Calculated properties

Ru(C2H4)* → Ru* + C2H4* on the Ru(0001) surface by rev-vdW-DF2 (remark: this method puts whole depositions too far uphill) => energy change of the surface reaction, each species adsorbed on its own -0.03 eV
amorphous Al2O3 with 7.2 OH/nm², WF6 adsorbed, 1.11 nm² supercell by r2SCAN+rVV10 (remark: not checked against measurements; includes a surface proton's move; one patch of a glass that a learned potential made; the slab has a lower form) => E_ads of the molecule (negative = bound) -1.97 eV
gas-phase DEA pathway of AlCl3(C2H4) with AlCl3⁻ as the ionic fragment and C2H4 as the neutral fragment by r2SCAN-D4//ωB97X-D3(BJ) (remark: not checked against measurements) => thermochemical onset at 0 K -0.89 eV
fcc Ir(100) with one adsorbed F atom per cell, 118 Å² surface cell by LAK + Boltzmann transport (remark: the same calculation in r2SCAN missed its lab check) => diffuse scattering fraction 1 - p (0 for specular scattering) 0.380, surface-scattering contribution to the resistivity–thickness product per surface, thick-film limit 2.85 μΩ cm nm, diffuse scattering cross section per defect 13.5 Å², Δ(ρt) relative to the clean surface, per defect per nm² 1.01 μΩ cm nm